compound	symmetry	system	functional	remark	result
hexagonal diamond Si	P63/mmc	+3% biaxial strain in the (10-10) plane, other dimensions held	PET-OMAD-S (machine-learned potential)	-	strain energy Es 22.61 meV per atom; ⟨σ∥⟩ (tension positive) 5.747 GPa
rhombohedral CdZn2In2O6	R3m, No. 160	+3% biaxial strain in the (11-20) plane	DFT-r2SCAN	doubtful: two programs disagree under PBEsol	strain energy Es 13.55 meV per atom
Y3Ru2Ni	P4/mmm	+2% biaxial strain in the (110) plane, other dimensions held	SevenNet-0 (machine-learned potential)	-	strain energy Es 10.42 meV per atom; ⟨σ∥⟩ (tension positive) 4.049 GPa
β-TeO3	-	-1.5% uniaxial strain along [0001]	PET-OMAD-S (machine-learned potential)	-	strain energy Es 1.218 meV per atom; longitudinal stress in uniaxial tension (+) or compression (−) -2.044 GPa
Sr4Ti3O10	I4/mmm	-1% biaxial strain in the (001) plane	rigid-ion Morse (force field)	-	strain energy Es 1.846 meV per atom; ⟨σ∥⟩ (tension positive) -2.347 GPa
wurtzite CdS	P6_3mc, No. 186	-2% uniaxial strain along [0001]	AM05	-	strain energy Es 2.250 meV per atom; longitudinal stress in uniaxial tension (+) or compression (−) -1.266 GPa
orthorhombic AlB2PAs2	Imm2, No. 44	+3.6% uniaxial strain along [010], other dimensions held	DFT-r2SCAN	-	strain energy Es 15.43 meV per atom; longitudinal stress in uniaxial tension (+) or compression (−) 8.484 GPa
trigonal LaZrCo2Si2	P-3m1, No. 164	-1% biaxial strain in the (0001) plane	SevenNet-l3i5 (machine-learned potential)	-	strain energy Es 2.627 meV per atom; ⟨σ∥⟩ (tension positive) -2.427 GPa
Cd2Zr3O8	C2/m	-1.6% uniaxial strain along [001]	DFT-r2SCAN	-	strain energy Es 1.885 meV per atom; longitudinal stress in uniaxial tension (+) or compression (−) -2.566 GPa
rhombohedral BaPbI	R-3m, No. 166	+2% uniaxial strain along [11-20]	rev-vdW-DF2	-	strain energy Es 1.129 meV per atom; longitudinal stress in uniaxial tension (+) or compression (−) 0.396 GPa
Ba2InPO6	Fm-3m	+2.25% biaxial strain in the (001) plane, other dimensions held	DFT-r2SCAN	-	strain energy Es 13.76 meV per atom; ⟨σ∥⟩ (tension positive) 7.385 GPa
Cu2Au2Ag	C2/c	-0.75% biaxial strain in the (001) plane	EAM (force field)	-	strain energy Es 1.188 meV per atom; ⟨σ∥⟩ (tension positive) -1.698 GPa